First-principles data

compound & space group & system & functional & remark & result \\
\hline
hafnium disulphide & P-3m1 & 1T, tension along [10-10], other stresses relaxed & r2SCAN+rVV10 & - & minimum eigenvalue of the acoustic tensor at 12.5% tensile strain 6.7 GPa \\
beryllium selenide & F-43m & pure shear stress on the (111) plane in the [-1-12] direction & r²SCAN & - & minimum eigenvalue of the acoustic tensor at 28% shear strain 6.6 GPa \\
calcia & Fm-3m & under uniaxial tension along [110], all other stress components relaxed & r²SCAN & past the first instability in r2SCAN & minimum eigenvalue of the acoustic tensor at 17.5% tensile strain 7.2 GPa; minimum eigenvalue of the acoustic tensor at 20% tensile strain 0.0 GPa; minimum eigenvalue of the acoustic tensor at 22.5% tensile strain -6.0 GPa \\
CuZn & Pm-3m & in tension along [100], other stresses relaxed & r²SCAN & - & minimum eigenvalue of the acoustic tensor at 3.8% tensile strain 6.7 GPa \\